First-principles data

With HSE06+D3(BJ), we obtain for V_S near the a-HfO$_{2}$/1L-WS$_{2}$ interface (1.5 Å into the monolayer WS2 from interface 1, at a site bonded to 3 W) (remark: one site in one model; this method missed its lab check) a vertical level above valence band of monolayer WS2 (charge 0 to -1) of 1.77 eV, a relaxation energy after the vertical transition (charge 0 to -1) of 0.24 eV, a vertical level above valence band of monolayer WS2 (charge -1 to 0) of 1.30 eV, a relaxation energy after the vertical transition (charge -1 to 0) of 0.23 eV and a mass-weighted displacement ΔQ between the charge states (0/-1) of 2.4 amu^½ Å.